Calculated properties

crystal & space group & functional & average volume per atom [Å^3/atom] \\
\hline
TiSnO3 & I4/m & r2SCAN meta-GGA & 14.4 \\
ordered In0.5Ga0.375Al0.125 & No. 139 & r2SCAN+rVV10 & 21.6 \\
Bi2HfO4S & No. 14 & r2SCAN+rVV10 & 15.2 \\
Ag4MgNiSr6 & No. 38 & r2SCAN meta-GGA & 31.8 \\
Au2CuO4 & No. 88 & r2SCAN+U & 12.0 \\
Ru3Sc2Zr & No. 164 & r2SCAN meta-GGA & 16.6 \\
Ca3YO4 & C2/m & r2SCAN meta-GGA & 13.7 \\
O26Sn7Ti6 & No. 15 & r2SCAN meta-GGA & 11.3 \\
TaOBr3 (tantalum oxide tribromide) & No. 136 & r2SCAN+rVV10 & 25.8 \\
Cl4Cs2Ge & No. 62 & r2SCAN+rVV10 & 33.9 \\
ordered Hg0.25Cd0.75Se2 & No. 148 & r2SCAN+rVV10 & 24.6 \\
CaLiPdSb & No. 216 & r2SCAN+rVV10 & 19.0 \\